First-principles data

Q: What does r²SCAN give for NdPtGa (space group Pnma, #62)?
A: The formation enthalpy is -1.13 eV atom⁻¹.

Q: What does r2SCAN+rVV10 give for Rb₈IBr₄Cl₃ (space group R3̄m, #166)?
A: The formation enthalpy is -2.04 eV atom⁻¹.

Q: What does r²SCAN give for La₂PdGe (space group Amm2, #38)?
A: The formation enthalpy is -0.90 eV atom⁻¹.

Task: estimate the r2SCAN+rVV10 result for C₂H₁₆N₂Na₄O₁₆P₄Zn (space group P1̄, #2).
Answer: formation enthalpy -1.44 eV atom⁻¹

Task: estimate the r²SCAN result for CuF2 (space group Cmmm).
Answer: formation enthalpy -1.74 eV atom⁻¹
In the lab, CuF2 (P21/c) shows a formation enthalpy of -542.7 kJ/mol, or -1.875 eV/atom (298 K).

Q: What does r2SCAN+rVV10 give for SrYAgBr₆ (space group P3̄1c, #163)?
A: The formation enthalpy is -1.82 eV atom⁻¹.

Task: estimate the r²SCAN result for RaTeO3 (space group P21/m).
Answer: formation enthalpy -2.05 eV atom⁻¹

Q: What does r²SCAN give for Ca₂Cu₂Ga (space group C2/c, #15)?
A: The formation enthalpy is -0.28 eV atom⁻¹.

Q: What does r2SCAN+rVV10 give for Na₂Ba₅Br₁₂ (space group C2/m, #12)?
A: The formation enthalpy is -2.32 eV atom⁻¹.

Q: What does r2SCAN+U give for SrMnF₆ (space group R3̄m, #166)?
A: The formation enthalpy is -3.26 eV atom⁻¹.

Task: estimate the r2SCAN+rVV10 result for C₈H₂₀Cl₂CoN₄O₄ (space group P1̄, #2).
Answer: formation enthalpy -0.27 eV atom⁻¹

Q: What does r²SCAN give for CoIr (space group Pmma, #51)?
A: The formation enthalpy is 0.04 eV atom⁻¹.

Task: estimate the r²SCAN result for Cs2SrCd2O4 (space group C2/m).
Answer: formation enthalpy -1.64 eV atom⁻¹

Task: estimate the r²SCAN result for LaTiPO (space group P4/nmm, #129).
Answer: formation enthalpy -2.32 eV atom⁻¹

Task: estimate the r²SCAN result for Ca4AuIn3 (space group P4/mmm).
Answer: formation enthalpy -0.63 eV atom⁻¹

Q: What does r²SCAN give for U3Pt4 (space group R-3)?
A: The formation enthalpy is -0.88 eV atom⁻¹.

Q: What does r2SCAN+rVV10 give for bismuth trioxide (space group Pbcn, #60)?
A: The formation enthalpy is -1.30 eV atom⁻¹.
In experiments on Bi2O3 (P21/c), the formation enthalpy is -573.9 kJ/mol, or -1.19 eV/atom.

Q: What does r²SCAN give for ZnInGa5 (space group P4/mmm)?
A: The formation enthalpy is 0.13 eV atom⁻¹.

Q: What does r²SCAN give for TiVRh₆ (space group P4/mmm, #123)?
A: The formation enthalpy is -0.55 eV atom⁻¹.

Task: estimate the r2SCAN+rVV10 result for Rb₂PbSnBi₂ (space group P3m1, #156).
Answer: formation enthalpy -0.35 eV atom⁻¹

Q: What does r²SCAN give for Mg6Ir2Zn (space group P42/mnm)?
A: The formation enthalpy is -0.27 eV atom⁻¹.

Task: estimate the r²SCAN result for TaIrGe (space group F4̄3m, #216).
Answer: formation enthalpy -0.70 eV atom⁻¹

Task: estimate the r²SCAN result for LaCrOSe₂ (space group C2/m, #12).
Answer: formation enthalpy -2.16 eV atom⁻¹

Q: What does r²SCAN give for Pd₄Au₃ (space group Immm, #71)?
A: The formation enthalpy is -0.08 eV atom⁻¹.